{"compound": "tetragonal SnGe5", "space_group": "P-4m2, No. 115", "system": "P_Ge (site 3 of 6), substitution level 1/20", "method": "PBEsol", "substitution energy E_sub [eV]": 0.5}
{"compound": "orthorhombic Bi2ZnBa2", "space_group": "Cmc21, No. 36", "system": "Sn_Bi (8-fold site), substitution level 1/12", "method": "PBEsol", "substitution energy E_sub [eV]": 0.8}
{"compound": "hexagonal Sn3Ir2Ti3", "space_group": "P-62m, No. 189", "system": "W_Ti, substitution level 1/9", "method": "HSE06", "substitution energy E_sub [eV]": 2.1}
{"compound": "cubic InPd3", "space_group": "Pm-3m, No. 221", "system": "Sb_In, substitution level 1/8", "method": "PBEsol", "substitution energy E_sub [eV]": -0.2}
{"compound": "tetragonal Cu6TiGeSe8", "space_group": "I-4m2, No. 119", "system": "P_Se (next to 3 Cu and 1 Ti), substitution level 1/16", "method": "LDA", "remark": "doubtful: it includes the strain energy of another functional's geometry", "substitution energy E_sub [eV]": 1.2}
{"compound": "rhombohedral GaCrV2O6", "space_group": "R3, No. 146", "system": "Ni_V (site 1 of 2), substitution level 1/8", "method": "HSE06", "remark": "doubtful: it includes the strain energy of another functional's geometry", "substitution energy E_sub [eV]": 4.0}
{"compound": "tetragonal PdSi3P4", "space_group": "I-42m, No. 121", "system": "Bi_Si (site 2 of 2), substitution level 1/12", "method": "PBEsol", "substitution energy E_sub [eV]": 1.7}
{"compound": "orthorhombic NiCo2Rb2S4", "space_group": "Fmmm, No. 69", "system": "Fe_Ni, substitution level 1/4", "method": "r²SCAN+rVV10", "remark": "doubtful: it includes the strain energy of another functional's geometry", "substitution energy E_sub [eV]": 0.2}
{"compound": "trigonal Mo2Ta", "space_group": "P-3m1, No. 164", "system": "W_Mo (next to 2 Mo and 6 Ta), substitution level 1/24", "method": "PBEsol", "substitution energy E_sub [eV]": 0.1}
{"compound": "tetragonal InAu12Pd3", "space_group": "P4/mmm, No. 123", "system": "Fe_Pd (site 1 of 2), substitution level 1/6", "method": "r²SCAN+rVV10", "remark": "doubtful: it includes the strain energy of another functional's geometry", "substitution energy E_sub [eV]": 0.9}
{"compound": "orthorhombic AlCu4Y2Ge3", "space_group": "C222, No. 21", "system": "Sb_Ge (5-fold site), substitution level 1/9", "method": "r2SCAN", "substitution energy E_sub [eV]": 0.2}
{"compound": "rhombohedral RuNa4H6", "space_group": "R-3c, No. 167", "system": "Fe_Ru, substitution level 1/4", "method": "PET-OMat-S (machine-learned potential)", "substitution energy E_sub [eV]": 0.9}
{"compound": "rhombohedral RhMgSr2O6", "space_group": "R-3, No. 148", "system": "Eu_Sr, substitution level 1/6", "method": "r2SCAN", "remark": "not the ground state; doubtful", "substitution energy E_sub [eV]": -1.3}
{"compound": "rhombohedral Pb2AlNaO6", "space_group": "R3, No. 146", "system": "Li_Na, substitution level 1/4", "method": "MACE-MPA-0 (machine-learned potential)", "substitution energy E_sub [eV]": -0.5}
{"compound": "orthorhombic ordered SnSe0.25Te0.75", "space_group": "Cmmm, No. 65", "system": "Br_Se, substitution level 1/4", "method": "LDA", "remark": "doubtful: it includes the strain energy of another functional's geometry", "substitution energy E_sub [eV]": -0.1}
{"compound": "Pd5BiSe2", "system": "Sb substituting for Bi in a sheet, 1 in 4", "method": "PBEsol", "substitution energy E_sub [eV]": -0.6}